{"compound": "CeMgAsN", "space_group": "P4/nmm, tetragonal", "system": "temperature: 300", "method": "Boltzmann equation in PET-OMat, on a structure that the potential relaxed and DFT didn't", "mean lattice thermal conductivity at 300 K by the Boltzmann equation in a learned potential [W/(m K)]": 7.49, "lattice thermal conductivity in its best direction at 300 K by the Boltzmann equation in a learned potential [W/(m K)]": 10.06, "lattice thermal conductivity in its worst direction at 300 K by the Boltzmann equation in a learned potential [W/(m K)]": 2.35, "ratio of the best direction's lattice thermal conductivity to the worst's at 300 K by the Boltzmann equation in a learned potential": 4.28, "mean lattice thermal conductivity with one isotope of each element at 300 K by the Boltzmann equation in a learned potential [W/(m K)]": 7.59, "mean width of the phonons, as a share of their frequency, at 300 K by the Boltzmann equation in a learned potential [%]": 1.9}
{"compound": "CaAgCd", "space_group": "Pnma, orthorhombic", "method": "r²SCAN", "density [g/cm³]": 5.97, "energy above competing phases [meV/atom]": -13, "cohesive energy [eV/atom]": 2.35, "states at Fermi level [per eV per atom]": 0.45}
{"compound": "fluoroperovskite TlCaF3", "method": "r²SCAN", "volume [Å³ per atom]": 17.5}
{"compound": "CsTh2Te6", "space_group": "Immm, orthorhombic", "method": "r²SCAN, for the best-conducting or the mean polarisation", "photon energy at which transitions between bands give an ε2 of 1 for the best-conducting or the mean polarisation [eV]": 1.13, "energy of the lowest plasmon for the best-conducting or the mean polarisation [eV]": 11.96}
{"compound": "calcite-type AlBO3", "method": "r²SCAN", "density [g/cm³]": 3.60, "energy above competing phases [meV/atom]": 1, "cohesive energy [eV/atom]": 6.62}
{"compound": "Cs2SnI6", "space_group": "Fm-3m", "method": "HSE", "calculated least direct gap [eV]": 0.77, "calculated band gap with spin-orbit coupling [eV]": 0.63}
{"compound": "MgPd6GaB", "space_group": "F-43m, cubic", "method": "r²SCAN", "formation energy [eV per atom]": -0.54}
{"compound": "NaCuO", "space_group": "Cmcm", "method": "an independent-particle absorption spectrum (r²SCAN, shifted to HSE06's gap)", "electronic permittivity by independent particles": 3.77, "long-wave birefringence by independent particles": 0.484, "long-wave refractive index by independent particles": 1.94, "calculated height of the onset of absorption above the band gap [eV]": 0.19}